Simulation summary

Al2O3 with a Fe3Ru overlayer was studied in r2SCAN (remark: a learned potential made the glass; this method failed a lab check: effective work function on HfO₂), where its effective work function equals 4.61 eV.
ZrO2 with a CoV overlayer was studied in r2SCAN (remark: a learned potential made the glass; this method failed a lab check: effective work function on HfO₂), where its effective work function equals 4.11 eV.
Within r2SCAN, HfO2 with an IrSi overlayer (remark: a learned potential made the glass; this method failed a lab check: effective work function on HfO₂) is found to have an effective work function of 4.06 eV.
SiO2 with an Y3Ag overlayer was studied in r2SCAN (remark: a learned potential made the glass), where its effective work function equals 3.29 eV and its work function of the parted electrode equals 2.94 eV.